Calculated properties

## In2Al6N5As3 (space group P3m1)
PET-OMAD-S (machine-learned potential) results
shear modulus (Hill average): 11.32 GPa
Young's modulus (Hill average): 32.52 GPa
elastic constant C11: 123.2 GPa
elastic constant C12: 73.32 GPa
elastic constant C13: 50.66 GPa
elastic constant C33: 170.8 GPa

## La3Sb2Te (space group P-3m1, trigonal)
MACE-MPA-0 (machine-learned potential) results
shear modulus (Hill average): 27.28 GPa
Young's modulus (Hill average): 69.16 GPa
elastic constant C11: 84.84 GPa
elastic constant C12: 26.05 GPa
elastic constant C13: 38.53 GPa
elastic constant C33: 69.99 GPa

## Cu4Ni3Rh (space group I4/mmm, tetragonal)
MACE-MPA-0 (machine-learned potential) results
shear modulus (Hill average): 62.29 GPa
Young's modulus (Hill average): 165.1 GPa
elastic constant C11: 198.1 GPa
elastic constant C12: 140.9 GPa
elastic constant C13: 135.6 GPa
elastic constant C33: 199.4 GPa

## NiCo2RuGe4 (space group Pm, monoclinic)
MACE-MPA-0 (machine-learned potential) results
shear modulus (Hill average): 62.74 GPa
Young's modulus (Hill average): 163.9 GPa
Poisson's ratio (Hill average): 0.306
longitudinal speed of sound in a polycrystal: 5.152 km/s
transverse speed of sound in a polycrystal: 2.724 km/s
elastic Debye temperature: 376.6 K

## SrSi4O9 (space group P-6c2), on the lattice of BaSi4O9
r2SCAN results
shear modulus (Hill average): 74.60 GPa
Young's modulus (Hill average): 187.7 GPa
elastic constant C11: 216.6 GPa
elastic constant C12: 58.75 GPa
elastic constant C13: 82.79 GPa

## NiCo8 (space group I4/mmm, tetragonal)
EAM (force field) results
shear modulus (Hill average): 63.37 GPa
Young's modulus (Hill average): 169.9 GPa
elastic constant C11: 291.1 GPa
elastic constant C12: 84.91 GPa
elastic constant C13: 156.5 GPa
elastic constant C33: 217.3 GPa

## Cd3Hg2ZnSe6 (space group P3m1)
MACE-MPA-0 (machine-learned potential) results
shear modulus (Hill average): 13.56 GPa
Young's modulus (Hill average): 36.65 GPa
elastic constant C11: 58.57 GPa
elastic constant C12: 34.41 GPa
elastic constant C13: 27.09 GPa
elastic constant C33: 75.63 GPa

## TaKO3 (space group Cmmm, orthorhombic)
SevenNet-0+D3(BJ) (machine-learned potential) results
shear modulus (Hill average): 62.22 GPa
Young's modulus (Hill average): 161.2 GPa
energy relative to the Pm-3m structure: 31.60 meV/atom
Poisson's ratio (Hill average): 0.295
longitudinal speed of sound in a polycrystal: 5.709 km/s
transverse speed of sound in a polycrystal: 3.078 km/s
measured: TaKO3 (Pm-3m): shear modulus = 124 GPa, Young's modulus = 316 GPa, Poisson's ratio = 0.27

## GaHgIr2 (space group Pm-3m, cubic)
PET-OMAD-S (machine-learned potential) results
shear modulus (Hill average): 57.60 GPa
Young's modulus (Hill average): 158.2 GPa
highest zone-centre vibration of the computed cell: 248.1 cm⁻¹
energy relative to the Fm-3m order: -89.85 meV/atom
Poisson's ratio (Hill average): 0.373
longitudinal speed of sound in a polycrystal: 3.992 km/s

## MgAg7 (space group Fmmm, orthorhombic)
PET-OMAD-S (machine-learned potential) results
shear modulus (Hill average): 38.84 GPa
Young's modulus (Hill average): 103.2 GPa
Poisson's ratio (Hill average): 0.329
longitudinal speed of sound in a polycrystal: 3.972 km/s
transverse speed of sound in a polycrystal: 2.006 km/s
elastic Debye temperature: 261.7 K

## MgAg2MoSe4 (space group I-4)
PBEsol results
remark: not the ground state
shear modulus (Hill average): 10.72 GPa
Young's modulus (Hill average): 30.23 GPa
elastic constant C11: 67.24 GPa
elastic constant C12: 50.82 GPa
elastic constant C13: 51.57 GPa
elastic constant C33: 63.58 GPa

## CuMo6Ti5 (space group Immm, orthorhombic)
MACE-MPA-0 (machine-learned potential) results
shear modulus (Hill average): 14.90 GPa
Young's modulus (Hill average): 43.15 GPa
Poisson's ratio (Hill average): 0.448
longitudinal speed of sound in a polycrystal: 4.476 km/s
transverse speed of sound in a polycrystal: 1.377 km/s
elastic Debye temperature: 187.4 K

## Ni7Nb (space group Fm-3m, cubic)
SevenNet-0 (machine-learned potential) results
shear modulus (Hill average): 64.55 GPa
Young's modulus (Hill average): 176.0 GPa
elastic constant C11: 260.2 GPa
elastic constant C12: 191.8 GPa
elastic constant C44: 98.59 GPa
Poisson's ratio (Hill average): 0.363

## ScYCs2S4 (space group P-3m1, trigonal)
PBEsol results
shear modulus (Hill average): 28.44 GPa
Young's modulus (Hill average): 71.25 GPa
elastic constant C11: 82.90 GPa
elastic constant C12: 29.20 GPa
elastic constant C13: 27.34 GPa

## ZrSi5N8 (space group F-43m, cubic)
GFN1-xTB (tight binding) results
shear modulus (Hill average): 98.90 GPa
Young's modulus (Hill average): 257.2 GPa
elastic constant C11: 330.4 GPa
elastic constant C12: 156.7 GPa
elastic constant C44: 107.8 GPa

## BiAu2Ba4P (space group Pmmm, orthorhombic)
r2SCAN results
shear modulus (Hill average): 20.30 GPa
Young's modulus (Hill average): 51.42 GPa
Poisson's ratio (Hill average): 0.266
longitudinal speed of sound in a polycrystal: 2.939 km/s
transverse speed of sound in a polycrystal: 1.658 km/s